Computed values

Cr₃Ga₂V₃ (#155) / r²SCAN / zz component of the V electric-field-gradient tensor in its principal axis system: -2.10 ×10²¹ V/m² / EFG asymmetry parameter η at the V site: 0.28 / V NQCC (absolute value): 2.64 MHz / highest ν_NQR(V): 0.562 MHz / zz component of the Cr electric-field-gradient tensor in its principal axis system: 1.31 ×10²¹ V/m² / EFG asymmetry parameter η at the Cr site: 0.71